Computed values

self-trapped holes (a peroxide at charge +2) in amorphous InGaZnO4 (cooled at 3 K/ps), mean over sites at the top of the valence band, Fermi level at the conduction band minimum, against the perfect film by r²SCAN (remark: a learned potential made the glass; not checked against measurements, and a related check on crystals missed) => formation energy (charge +2) 2.89 eV
CH₂CH adsorbed at the Ru/Si-terminated (110) face of CsCl-type RuSi by optB88-vdW//rev-vdW-DF2 (remark: the same calculation in rev-vdW-DF2 missed its lab check) => formation energy (against CH4(g) and H2(g)) 1.97 eV